DFT results

Compound  Symmetry  System  Method  Remark  Heat of formation [eV/atom]  observed
Ti3RhCo2Ir6  P2/m  -  mBEEF  doubtful: it includes the strain energy of another functional's geometry  -0.66  -
Ba<sub>3</sub>Zn<sub>2</sub>P<sub>4</sub>  C2/m, No. 12  -  GGA-PBEsol  -  -0.87  -
InAl2N3  Imm2  -  HSE  -  -0.93  -
MgZn<sub>2</sub>S<sub>3</sub>  Imm2, No. 44  -  WC  doubtful: it includes the strain energy of another functional's geometry  -1.02  -
Pd<sub>4</sub>Cu<sub>3</sub>In<sub>2</sub>  C2/m, No. 12  -  mBEEF  doubtful: it includes the strain energy of another functional's geometry  -0.35  -
MgCu<sub>2</sub>TiS<sub>4</sub>  I-4, No. 82  -  HSE  -  -1.03  -
TiSnSSe<sub>3</sub>  Pm, No. 6  freestanding sheet, 1 ML  MACE-MPA-0 (machine-learned potential)  doubtful: it includes the strain energy of another functional's geometry  -0.71  -
YScCu<sub>2</sub>  P4/mmm, No. 123  -  r2SCAN-L  doubtful: it includes the strain energy of another functional's geometry  -0.24  -
SrZrSe<sub>3</sub>  Pnma, No. 62  -  GGA-PBEsol  -  -1.63  -
V<sub>5</sub>Ga<sub>2</sub>Si  I4/mcm, No. 140  -  DFT-LDA  doubtful: it includes the strain energy of another functional's geometry  -0.29  -
Fe<sub>2</sub>Co<sub>2</sub>Ni<sub>3</sub>Au<sub>5</sub>  Cm, No. 8  -  r²SCAN  -  0.11  -
In<sub>2</sub>Al<sub>4</sub>P<sub>3</sub>Sb<sub>3</sub>  P3m1, No. 156  -  PET-OMAD-S (machine-learned potential)  -  -0.21  -
CsRbOsO<sub>4</sub>  I-4, No. 82  -  OFR2  -  -1.36  -
LaSe2  Immm  -  r²SCAN  -  -1.98  -
Sc<sub>6</sub>O<sub>4</sub>N  C2, No. 5  -  SevenNet-l3i5 (machine-learned potential)  -  -2.53  -
antimonselite (Sb<sub>2</sub>Se<sub>3</sub>)  -  -  PBEsol+D3  doubtful: it includes the strain energy of another functional's geometry  -0.24  formation enthalpy -127.7 kJ/mol (298 K)